First-principles data

NbWRhCu (#25) by r2SCAN meta-GGA => density of states within about 0.2 eV of the Fermi energy 0.611 states/eV per atom, average Fermi velocity 4.427 10⁵ m/s, direction-averaged ω_p 5.200 eV, ρ × λ (directional average) 9.657 10⁻¹⁶ Ω m²
ZrNbSe2Te2 (P2/m) by vdW-DF3-opt2 => density of states within about 0.2 eV of the Fermi energy 0.533 states/eV per atom
Ca2Sn2AsP (P4mm) by HSE03 => density of states within about 0.2 eV of the Fermi energy 0.211 states/eV per atom
SrMgYWO6 (#8), keeping the CaMgYWO6 lattice by SCAN => density of states within about 0.2 eV of the Fermi energy 0.478 states/eV per atom
Al2P (#164) by MS0 => density of states within about 0.2 eV of the Fermi energy 0.365 states/eV per atom
CoNi2Mn (#166) by HSE06 hybrid DFT => density of states within about 0.2 eV of the Fermi energy 0.393 states/eV per atom, spin polarization around the Fermi energy -43.95 %, largest atomic spin magnetic moment 3.999 Bohr magnetons
RuB2 (#59), +1% biaxial strain in (010), no Poisson relaxation by MGGAC => density of states within about 0.2 eV of the Fermi energy 0.184 states/eV per atom
MnFeSi8 (#65) by r2SCAN meta-GGA => density of states within about 0.2 eV of the Fermi energy 0.336 states/eV per atom, spin polarization around the Fermi energy -6.99 %
WAg3 (#47) by optB86b-vdW => density of states within about 0.2 eV of the Fermi energy 0.598 states/eV per atom, average Fermi velocity 3.981 10⁵ m/s
CoNiZn2 (#123) by HSE06 hybrid DFT => density of states within about 0.2 eV of the Fermi energy 0.299 states/eV per atom, average Fermi velocity 5.940 10⁵ m/s
LaYAgAl (#99), keeping the LaYAgZn lattice by r2SCAN meta-GGA => density of states within about 0.2 eV of the Fermi energy 0.732 states/eV per atom, average Fermi velocity 3.128 10⁵ m/s, direction-averaged ω_p 3.414 eV, Drude plasma frequency for light polarized in the basal plane 3.622 eV, c-axis Drude plasma frequency 2.954 eV, ρ × λ (directional average) 17.57 10⁻¹⁶ Ω m²
TiTaCuC (#160), keeping the TiTaAuC lattice by DFT (PBEsol) => density of states within about 0.2 eV of the Fermi energy 0.543 states/eV per atom, average Fermi velocity 2.336 10⁵ m/s, direction-averaged ω_p 2.202 eV, Drude plasma frequency for light polarized in the basal plane 2.374 eV, c-axis Drude plasma frequency 1.808 eV, ρ × λ (directional average) 28.66 10⁻¹⁶ Ω m²
Ba3La (#65) by HSE06 hybrid DFT => density of states within about 0.2 eV of the Fermi energy 1.060 states/eV per atom, isotropic shear modulus μ (Hill approximation) 7.22 GPa, E_Hill 17.91 GPa, Poisson's ratio ν_H in the Hill approximation 0.240, polycrystalline longitudinal elastic wave velocity v_l 2.291 km/s, transverse acoustic velocity v_T in polycrystalline form 1.340 km/s
LaPdIn3 (#107) by r2SCAN meta-GGA => density of states within about 0.2 eV of the Fermi energy 0.451 states/eV per atom, direction-averaged ω_p 4.674 eV, Drude plasma frequency for light polarized in the basal plane 4.831 eV, c-axis Drude plasma frequency 4.342 eV, ρ × λ (directional average) 15.88 10⁻¹⁶ Ω m², resistivity–mean free path product in the basal plane 14.96 10⁻¹⁶ Ω m²
Zr2AuGa (Cmmm) by HSE03 => density of states within about 0.2 eV of the Fermi energy 0.601 states/eV per atom, average Fermi velocity 5.017 10⁵ m/s
NbRhZn (#107) by AM05 => density of states within about 0.2 eV of the Fermi energy 0.689 states/eV per atom, average Fermi velocity 2.865 10⁵ m/s
BaTl2 (#74) by MN15-L => density of states within about 0.2 eV of the Fermi energy 0.349 states/eV per atom
Mg2ScCu (#216), keeping the Mg2ScPd lattice by r²SCAN+SOC => density of states within about 0.2 eV of the Fermi energy 0.554 states/eV per atom, average Fermi velocity 4.180 10⁵ m/s
Pt2CoAl3 (#123), under uniaxial strain of +1.5% in the [110] direction, other dimensions fixed by HISS => density of states within about 0.2 eV of the Fermi energy 0.203 states/eV per atom
Heusler HfCo2Ga, -3% axial strain in the [111] direction by AM05 => density of states within about 0.2 eV of the Fermi energy 0.558 states/eV per atom, average Fermi velocity 3.053 10⁵ m/s, spin polarization around the Fermi energy 34.08 %, largest atomic spin magnetic moment 0.496 Bohr magnetons, energy relative to the unstrained structure 10.93 meV atom⁻¹, uniaxial tensile stress (negative in compression) -9.238 GPa
Ta2GaC MAX phase, (0001) plane strained biaxially by +2.4% by HISS+SOC => density of states within about 0.2 eV of the Fermi energy 0.348 states/eV per atom, energy relative to the unstrained structure 16.04 meV atom⁻¹, average in-plane normal stress (+ tensile, − compressive) 7.236 GPa
NbTiCN (R3m), at 7.5 GPa by HSE06 hybrid DFT => density of states within about 0.2 eV of the Fermi energy 0.269 states/eV per atom, average Fermi velocity 7.890 10⁵ m/s
Nb3In (#223), +1% biaxial strain in (110), no Poisson relaxation by DFT (PBEsol) => density of states within about 0.2 eV of the Fermi energy 1.583 states/eV per atom, energy relative to the unstrained structure 3.588 meV atom⁻¹, average in-plane normal stress (+ tensile, − compressive) 3.093 GPa
C54 TiSi2 (#70) by DFT-LDA => density of states within about 0.2 eV of the Fermi energy 0.374 states/eV per atom